Calculated properties

## SrAg2PbGe [Imm2]
PBEsol results
formation energy per atom: -0.3 eV per atom

## Cu2CdGeTe4 [I-42m]
LDA results
remark: doubtful: it includes the strain energy of another functional's geometry
formation energy per atom: -0.1 eV per atom